Calculations on the (110) zinc-blende GaN surface (7.9 Å thick film) with PBEsol+D3 yield an electron affinity of 4.21 eV. Measurements on GaN (wurtzite, P63mc) find an electron affinity of 4.1 eV (298 K). With LAK, we obtain for a sheet of BiSb3Se2Te4 an electron affinity of 4.11 eV. Calculations on a sheet of SnSb2S2Te2 (under -0.5% of biaxial strain in its plane) with HSE yield a computed largest spacing between adjacent energy levels near the Fermi level of 0.654 eV and a computed occupied-unoccupied gap of 0.654 eV. With GGA-PBEsol, we obtain for a carbon dopant on a nitrogen site in zinc-blende InN (1/16 substitution) a lattice constant a of 4.997 Å, a ⟨d⟩ from the doped site to its 4 NNs of 2.163 Å and a lattice volume change on a per-atom basis of 0.450 %. Calculations on Ba3SrSn4O12 [No. 25] with GGA-PBEsol yield an average distance d_avg from Ba to the 5 nearest atoms of 2.788 Å. Calculations on TiNb2Mo2N5 [No. 156] with PET-OMat-S (machine-learned potential) yield a formation enthalpy of -0.94 eV atom⁻¹. Calculations on In2AlPSb2 [No. 8] with LDA (remark: doubtful: it includes the strain energy of another functional's geometry) yield a formation enthalpy of -0.18 eV atom⁻¹. Calculations on the (11-20) ZnSnAsSb surface [No. 160] (8.5 Å thick film) with r²SCAN yield an IP of 4.89 eV.